Calculated properties

Q: What does rev-vdW-DF2 give for BiSbSe3 (space group Cm)?
A: The alloy formation enthalpy from the P-3m1 parent compounds Bi2Se3 and Sb2Se3 is -0.748 meV atom⁻¹.